| formula | space group | case | method | remark | result |
|---|---|---|---|---|---|
| HfZrO4 | Pc | Rh on Hf's site, net spin 0 μB at charge -3 and 1 μB at charge -4, in a metastable form at charge -3 | r²SCAN | it has rearranged away from the named sites; one charge is never the lowest (negative U); such energies were too low in their lab check | vertical photoionization energy for electron emission from charge state -4 2.04 eV |
| C-type Y2O3 | - | substitutional cobalt on the yttrium site (Co_Y), Y site with 6 O ligands, mean bond length 2.28 Å, net spin moment 6 μB when the charge is +2 and 5 μB when it is +1, metastable geometry at charge +1 | r²SCAN | the same atoms are lower as another defect; the spin is unsure; one charge would lose its carrier to a band; the host also self-traps holes; such energies were too low in their lab check | E_opt (vertical), hole photoionization to the valence band from charge +2 0.90 eV |
| InGaZnO4 | P2/m | native oxygen interstitial complexed with a native oxygen interstitial (O_i–O_i), ordered cations, spin moment of 1 μB in the -1 charge state and 0 μB in the -2 charge state | HSE06 | one charge is never the lowest (negative U); the pair isn't bound at some charges; such energies were too low in their lab check | vertical photoionization energy for electron emission from charge state -2 2.07 eV; vertical luminescence energy for valence-band hole capture, initial defect charge -2 0.95 eV |
| 4H-SiC | P63mc | Sc on Si's site next to interstitial C, on the quasi-cubic site of Si, net spin 0 μB at charge -1 and 1 μB at charge -2 | HSE06 | such energies were too low in their lab check | vertical photoionization energy for electron emission from charge state -2 0.88 eV; vertical luminescence energy for valence-band hole capture, initial defect charge -2 2.26 eV |
| wurtzite GaN | P6_3mc | vacant nitrogen site complexed with substitutional iron on the gallium site (Va_N–Fe_Ga), M_tot = 4 μ_B at q = 0, M_tot = 3 μ_B at q = -1 | HSE06 | such energies were too low in their lab check | vertical photoionization energy for electron emission from charge state -1 1.41 eV; vertical luminescence energy for valence-band hole capture, initial defect charge -1 1.80 eV |
| hexagonal La2O3 | P-3m1 | N on O's site, net spin 0 μB at charge +1 and 1 μB at charge 0, in a metastable form at charge 0 | r²SCAN | one charge is never the lowest (negative U); such energies were too low in their lab check | vertical photoionization energy for electron emission from charge state 0 1.65 eV |
| antiferrodistortive SrTiO3 | - | substitutional technetium on the titanium site (Tc_Ti), M_tot = 3 μ_B at q = 0, M_tot = 2 μ_B at q = -1 | r²SCAN | one charge would lose its carrier to a band; depends on the cell's size; may include a distortion of the host itself; such energies were too low in their lab check | vertical photoionization energy for electron emission from charge state -1 0.30 eV; vertical luminescence energy for valence-band hole capture, initial defect charge -1 2.01 eV |
| quartz (SiO2) | P3_221 | sodium interstitial defect complexed with substitutional germanium on the silicon site (Na_i–Ge_Si), total magnetization (μB): 0 for q = +1, 1 for q = 0, metastable minimum for q = +1 | DD-r2SCAN | one charge is never the lowest (negative U); such values missed their lab check | vertical photoionization energy for electron emission from charge state 0 6.17 eV; vertical luminescence energy for valence-band hole capture, initial defect charge 0 4.41 eV |
| c-In2O3 | - | vacant indium site complexed with substitutional fluorine on the oxygen site (Va_In–F_O), on In bonded to 6 O at 2.19 Å on average, magnetization 1 μB per cell at charge +1 and 0 μB per cell at charge 0 | HSE06 | one charge is never the lowest (negative U); a lower electronic state was found; such energies were too low in their lab check | vertical photoionization energy for electron emission from charge state 0 2.14 eV |